DFT results

When Fe$_{3}$Si$_{4}$O$_{12}$H$_{2}$ (space group #1) is calculated with r2SCAN+U+rVV10, the rigidity modulus is 26 GPa and the Young's modulus of elasticity is 70 GPa.
We ran r2SCAN+rVV10 on CrB-type yttrium monosilicide and found that its ρ$_{calc}$ is 4.50 g cm⁻³, its energy relative to competing phases is -79 meV/atom, its cohesive energy of the solid is 5.50 eV per atom and its electronic density of states at the Fermi level N(E$_{F}$) is 0.47 per eV per atom. Experimentally, it has a density of 4.53 g/cm³ (X-ray).